bare α-Al2O3(1-102), ordered monolayer of the thiol C10H5F17S (R-SH → RS* + H*, R = 1H,1H,2H,2H-perfluorodecyl, H* on a surface anion), 3.08 molecules per nm², 3 per cell
functional: rev-vdW-DF2
n(gauche) for the tail bonds: 1 per cell
mean number of surface anchoring bonds: 1.33 per molecule
average length of the bonds between the molecule's sulfur and surface aluminum: 2.32 Å
d(F_mol–Al_surf): 2.05 Å

Mo2N in #141, diffusion of interstitial sodium
functional: optB86b-vdW on r2SCAN geometries
remark: not checked against measurements; the host's order may not be its lowest; the perfect host can distort, which makes this less sure
barrier to long-range 3D migration: 0.62 eV
solution energy at the highest saddle point, relative to bulk Na: 6.95 eV

Al2Au in #225, Cd dissolved, chemical-potential range limited by precipitation of the pure elements or by vacancies forming spontaneously, without other compounds as competing phases
functional: RPBE on r2SCAN geometries
remark: the same calculation in r2SCAN missed its lab check
Au-rich equilibrium activation enthalpy of diffusion via V_Al, with its most stable site as the zero of energy: 1.67 eV
equilibrium Ea for Al-vacancy-assisted diffusion from the ground-state site, Al-rich: 2.30 eV

the reaction Ni(iPr-dad)2* → Ni(iPr-dad)* + iPr-dad* on Ni/Si-terminated NiSi(111) precovered with 7.8 Ni per nm², 1.54 nm² cell, iPr-dad: 1,4-diisopropyl-1,4-diazabutadiene
functional: rev-vdW-DF2
remark: this method missed its lab check on clean surfaces' barriers; DFT didn't follow the whole path
activation energy from the adsorbed reactant: 1.18 eV
ETS relative to the gas-phase reactant: -1.78 eV

W(110), with half a layer of O in threefold hollows (2×1), C atom (in C2H6In; bonded to 3 H and In; one of 2 alike) of the adsorbed product of the step InMe3 → InMe2* + Me*, coverage 0.88 per nm²
functional: PBEsol ΔSCF on r2SCAN+rVV10 geometries
remark: not checked against measurements; the product may have lower forms
EB(C 1s) + Φ(adsorbate-free surface) − EB(C 1s, C bonded to 3 H and In in gas-phase InMe3): -1.06 eV

initially bare Rh(111), after adsorbing 24.1 F per nm², reaction 1/2 F2(g) → F(surface), 0.75 nm² cell
functional: rev-vdW-DF2//r2SCAN+rVV10
remark: r2SCAN+rVV10 missed its lab check; a rebuilt layer, which a real surface needn't reach; r2SCAN+rVV10's magnetism here may be an artefact
cumulative average reaction energy up to this coverage, starting from zero: -2.10 eV
average ΔE of reaction over the coverage range from 16.1 per nm² to the present coverage: -1.93 eV

V-doped InGaZnO4 (R3m, 11.1% of Zn sites substituted, 1.4×10²¹ cm⁻³), Ga and Zn occupying separate layers, ordered neutral dopants, lattice vectors from the r2SCAN-relaxed undoped crystal
functional: DFT (r2SCAN)
remark: not checked against measurements
mean lattice strain Δa/a on cell relaxation: 0.208 %
eigenstrain along the c axis: 0.044 %
eigenstrain perpendicular to the c axis: 0.290 %
doping-induced linear strain coefficient β (ε = βN): 1.53 Å3
calculated bandgap variation arising from impurity-induced lattice strain alone: -0.020 eV

mixed H/F-terminated Si(111) obtained by exchanging 5.2 H per nm² for F on the fully H-capped top Si atoms, one impact of a neutral 50 eV Ar atom, θi = 0°, b = 1.28 Å from F at +1.6 Å and 1.25 Å from Si at −0.1 Å relative to the top, T_slab = 0 K, at max force on the projectile
functional: RPBE on r2SCAN geometries
remark: not checked against measurements; one trajectory, not a mean
potential energy relative to the slab at rest and the projectile at infinity: 25.36 eV